Simulation summary

crystal; space group; system; theory; result; experiment
LiF; Fm-3m; -; DFT (PBEsol); "polycrystalline shear modulus in the Voigt-Reuss-Hill approximation 53.74 GPa; Hill Young's modulus E_H 130.0 GPa; elastic tensor component C11 132.6 GPa; elastic tensor component C12 45.49 GPa; elastic tensor component C44 61.84 GPa; Poisson's ratio (Voigt–Reuss–Hill average) 0.209"; shear modulus 46 GPa (polycrystal, 298 K), Young's modulus 113 GPa (polycrystal, 298 K), C11 112 GPa (cubic, single crystal, 298 K), C12 47.67 GPa (NaCl type, single crystal, 298 K), C44 63.5 GPa (293 K), Poisson's ratio 0.215 (298 K, adiabatic, Hill average of single-crystal elastic constants, ultrasonic)
Mg4ZnO5; #166; at 6 GPa; DFT (PBEsol); "lowest zone-center optical phonon frequency (negative if imaginary) 115.0 cm^-1; lattice thermal conductivity (κ_xx + κ_yy + κ_zz)/3 at 300 K 18.00 W/mK; κ_ph(300 K) perpendicular to the c axis 22.06 W/mK; lattice thermal conductivity in the c direction at 300 K 9.874 W/mK; κ_l,avg (300 K, no isotope scattering) 19.21 W/mK"; -
KRb3Pd2O4; #8; -; SevenNet-l3i5+D3(BJ) (machine-learned potential); volume per atom 17.8 Å³/atom; -
InAl3P2Sb2; #160; -; optB88-vdW; formation energy per atom -0.35 eV per atom; -
anticotunnite Li2O; -; -1.2% biaxial strain in the (001) plane; AM05; calculated minimum vertical band gap 5.921 eV; -
Ca3N2; P-3m1; -1.2% biaxial strain in the (10-10) plane; SOGGA; volume per atom 16.7 Å³/atom; -
SrPbSe2; #166; on the lattice of BaPbSe2; HSE06 hybrid DFT; calculated electronic band gap 2.14 eV; -
1T-TaSe2; -; +0.8% uniaxial strain along [11-20]; rVV10; calculated electronic band gap 0.00 eV; unstrained TaSe2 (2H, P63/mmc): band gap 0 eV (a metal, no gap)